Simulation summary

r2SCAN+rVV10 on r2SCAN geometries predicts that an extra Mo atom in amorphous GeO2 (charge +3, Fermi level at mid-gap, mean over cells' lowest sites) (remark: not checked against measurements; a learned potential made the glass) has a dissolution energy relative to bulk Mo of 0.24 eV and a solution energy relative to an isolated Mo atom of -5.75 eV.
DFT-r2SCAN gives an aluminum atom occupying a tungsten lattice site in W2C (ditungsten carbide) in #162 (remark: not checked against measurements) a solution energy of Al relative to bulk Al and bulk W of 0.09 eV.
PBEsol on rescaled r2SCAN geometries gives the bound H–vacancy pair, with the vacancy on the W site, in WN (tungsten mononitride) in #221 (H next to 3 W, host N displaced off the lattice sites, including the vacancy's formation, H taken from H2 gas, removed W referred to the pure element) (remark: not checked against measurements) an energy of solution ΔE_sol (ZPE not included) of 3.84 eV and an impurity solution energy after r2SCAN zero-point correction of 3.90 eV.
PBE0-D3(BJ) on r2SCAN+rVV10 geometries predicts that one triplet O2 molecule in a-Si4O5N2 (at one cell's lowest site, centred 2.97 Å from the nearest atom of the undisturbed glass, closest contact O to O 2.94 Å) (remark: not checked against measurements; a learned potential made the glass; the search can miss sites where the gas takes an electron or reacts) has an E_sol (vs. free gas, < 0 if bound) of -0.23 eV.
RPBE on r2SCAN geometries predicts that a copper atom occupying a ruthenium lattice site in TiRu in #221 (rich limits set by the pure elements or spontaneous vacancies, ignoring other compounds) (remark: not checked against measurements) has a Cu impurity formation energy in the Ru-rich limit, referenced to bulk Cu of 1.56 eV and a Cu impurity formation energy in the Ti-rich limit, referenced to bulk Cu of 0.08 eV.
PBE0-D3(BJ) on r2SCAN+rVV10 geometries gives one Kr atom in amorphous Si28B24N54C8H10 cell representing SiBCN with 8 at.% H (at one cell's lowest site, centred 2.99 Å from the nearest atom of the undisturbed glass, closest contact Kr to H 2.99 Å) (remark: not checked against measurements; the glass is a bond-switching model) an E_sol (vs. free gas, < 0 if bound) of -0.33 eV.
HSE06 on r2SCAN geometries predicts that a single interstitial Ru atom in a-Nb2O5 (charge +4, Fermi level at mid-gap, mean over cells' lowest sites) (remark: not checked against measurements; a learned potential made the glass; the glass settled further in some cells) has a solution energy relative to an isolated Ru atom of -6.46 eV.
rev-vdW-DF2 on r2SCAN+rVV10 geometries predicts that one NH3 molecule in a-BN (sp²) (at one cell's lowest site, centred 2.03 Å from the nearest atom of the undisturbed glass, closest contact N to B 1.53 Å) (remark: not checked against measurements; the glass is a bond-switching model; bonds of the glass change; for the intact gas, which may also react with the glass) has an E_sol (vs. free gas, < 0 if bound) of -2.78 eV.
PBEsol on rescaled r2SCAN geometries gives the bound F–vacancy pair, with the vacancy on the Al site, in Al3Sc (scandium trialuminide) in #221 (F next to 1 Al and 2 Sc, including the vacancy's formation, F taken from F2 gas, removed Al referred to the pure element) (remark: not checked against measurements) an energy of solution ΔE_sol (ZPE not included) of -1.48 eV and an impurity solution energy after r2SCAN zero-point correction of -1.47 eV.
rev-vdW-DF2 on r2SCAN+rVV10 geometries predicts that one Kr atom in BPSG oxide with atomic ratios B/Si = 3/14 and P/Si = 2/14 (simulation cell Si28B6P4O75) (at one cell's lowest site, centred 3.06 Å from the nearest atom of the undisturbed glass, closest contact Kr to O 3.18 Å) (remark: not checked against measurements; the glass is a bond-switching model) has an E_sol (vs. free gas, < 0 if bound) of -0.26 eV.
HSE06 on r2SCAN geometries predicts that one Ru interstitial in phosphorus-doped silica glass with one P per eight Si (charge +3, Fermi level at mid-gap, mean over cells' lowest sites) (remark: not checked against measurements; the glass is a bond-switching model) has a solution energy relative to an isolated Ru atom of 2.30 eV.
DFT-r2SCAN gives a single interstitial Mg atom in a-SiO2 (charge 0, mean over cells' lowest sites) (remark: not checked against measurements; a learned potential made the glass) a dissolution energy relative to bulk Mg of 0.44 eV and a solution energy relative to an isolated Mg atom of -1.27 eV.
DFT-r2SCAN gives fluorine in an interstitial position in NiSi (nickel monosilicide) in #62 (most stable site, F next to 1 Si and 2 Ni, host Si displaced off the lattice sites, F taken from F2 gas) (remark: not checked against measurements) an energy of solution ΔE_sol (ZPE not included) of 0.55 eV and a solution energy E_sol including zero-point energy of 0.58 eV.
rev-vdW-DF2 on r2SCAN+rVV10 geometries predicts that one CO2 molecule in SiO2 glass with six Si atoms per OH group (represented by Si36O75H6) (at one cell's lowest site, centred 3.02 Å from the nearest atom of the undisturbed glass, closest contact O to O 2.99 Å) (remark: not checked against measurements; the glass is a bond-switching model) has an E_sol (vs. free gas, < 0 if bound) of -0.44 eV.
DFT-r2SCAN predicts that a gallium atom occupying a nickel lattice site in NiAl (nickel monoaluminide) in #221 (rich limits set by the pure elements or spontaneous vacancies, ignoring other compounds) (remark: not checked against measurements) has a Ga impurity formation energy in the Ni-rich limit, referenced to bulk Ga of 1.82 eV and a Ga impurity formation energy in the Al-rich limit, referenced to bulk Ga of 0.76 eV.
PBEsol on r2SCAN geometries gives interstitial Al in Ta4N5 in I4/m (remark: not checked against measurements) a dissolution energy of Al, referenced to bulk Al of 0.24 eV.